Simulation summary

crystal  space group  system  functional  remark  result
monoclinic InGaZnO4  P2/m  F_O-Li_Zn complex, cation-ordered structure, O site coordinated by 3 In + 1 Zn, average distance 2.12 Å, total magnetic moment 1 μB for q = +1 and 0 μB for q = 0, metastable configuration for q = +1  DD-r²SCAN + one-dimensional multiphonon theory with HSE06 coupling  from an extrapolated curve; such values missed their lab check badly, and real capture can be far faster  direct MPE hole capture cross section at room temperature (initial charge 0) 1.4e-14 cm²
wurtzite GaN  -  Ta_i center, spin magnetic moments of 0 and 1 μB in charge states +3 and +2, respectively  HISS + one-dimensional multiphonon theory with HSE06 coupling  the same atoms are lower as another defect; other routes probably dominate; depends on where the coupling is taken; such values missed their lab check badly, and real capture can be far faster  direct multiphonon-emission cross section for conduction-band electron capture at room temperature, q = +3 8.2e-20 cm²
diamond cubic Si  Fd-3m  O on Si's site, net spin 1 μB at charge +1 and 0 μB at charge 0  DD-r²SCAN + one-dimensional multiphonon theory with HSE06 coupling  it has rearranged away from the named sites; a lower electronic state was found; such values missed their lab check badly, and real capture can be far faster  direct MPE hole capture cross section at room temperature (initial charge 0) 2.4e-16 cm²
HfZrO4  Pc  Sb_Hf center, M_tot = 1 μ_B at q = -2, M_tot = 0 μ_B at q = -3, metastable state at q = -2  DD-r²SCAN + one-dimensional multiphonon theory with HSE06 coupling  one charge is never the lowest (negative U); the same atoms are lower as another defect; from an extrapolated curve; such values missed their lab check badly, and real capture can be far faster  direct multiphonon-emission cross section for conduction-band electron capture at room temperature, q = -2 6.8e-19 cm²